Calculated properties

r2SCAN+rVV10 gives vacancy-compensated Y-doped HfO2 in the antipolar Pbca structure, 12.5% Y on cation sites, 3.12% V_O on O sites (lattice-matched to the polar phase's (001) plane under 0% biaxial strain, own minimum-energy orientation, cation disorder from a single Hf28Y4O62 SQS) a mean q_B(Y) of 2.25 e, a mean q_B(Hf) of 2.72 e and a mean q_B(O) of -1.37 e.